Formula  Space group  Case  Theory  Result
ZrAuZn2  Fm-3m  (110) surface, 6.7 Å film  r²SCAN  ⟨dNN⟩ 2.713 Å; extent of the slab's atomic coordinates along the surface normal 5.071 Å; shortest interatomic distance 2.650 Å
ScPt3Al2  P6_3/mmc  (10-10) surface, 3.7 Å slab  r²SCAN  ⟨dNN⟩ 2.486 Å; extent of the slab's atomic coordinates along the surface normal 2.256 Å; shortest interatomic distance 2.411 Å
potassium hexabromoiridate(IV)  C2/m  (001) surface, 11.9 Å slab  r²SCAN  average DOS within approximately ±0.2 eV of the Fermi level 0.466 states/eV per atom; spin polarisation in the vicinity of the Fermi level -86.18 %; largest on-site spin moment 0.584 Bohr magnetons
ScAgH4Cr2O10  P-1  neutral H self-interstitial, 36-site supercell  PBEsol+U  M_tot per cell 0.999 Bohr magnetons
CoAg4Al3  Pmm2  Pd-for-Co substitution, 1 out of 4  GGA-PBEsol  substitution energy E_sub -1.26 eV
Co3AsO8  R-3m  Te substituting for As, 1 in 4  r2SCAN+rVV10  substitution energy E_sub 0.47 eV
Mn4GaAl5  C2/m  (100) surface, 11.8 Å slab  WC  magnetization M 1.10 Bohr magnetons per atom
YScCS  R3m  (11-20) surface, 8.9 Å slab  r2SCAN+D3(BJ)-ATM  IP 3.34 eV
Pb3SnSe2Te2  Cm  (010) surface, 8.8 Å slab  r²SCAN  electron affinity 3.61 eV
MgHgSe2  Cm  (010) surface, 6.4 Å slab  PET-MAD-S 1.6 (machine-learned potential)  surface formation energy 0.39 J m⁻²
Co3NiB4  Pm  -  PET-OMat-S (machine-learned potential)  Voigt–Reuss–Hill shear modulus 133.7 GPa; aggregate Young's modulus Y (VRH) 346.8 GPa; ω_max(Γ) of the simulation cell 709.5 cm⁻¹; ΔH_mix relative to CoB (Pnma) and NiB (Pnma) -8.357 meV per atom; polycrystalline Poisson's ratio ν (Hill average) 0.296; isotropic aggregate VP 7.903 km/s
scandium bromide  -  sheet  HSE06  electron affinity 3.65 eV
NaBH3  P-1  -  HSE06  lattice parameter a 4.460 Å; lattice constant b 4.826 Å; c 5.538 Å
Sc3SbSe2  C2/c  (010) surface, 11.7 Å film  r²SCAN  ⟨dNN⟩ 2.718 Å; extent of the slab's atomic coordinates along the surface normal 10.61 Å; shortest interatomic distance 2.615 Å
BaScP  P4/nmm  -  GGA-PBEsol  bulk elastic modulus 26 GPa
MnRh3Ga2  P-3m1  -  HSE06  magnetization M 0.80 Bohr magnetons per atom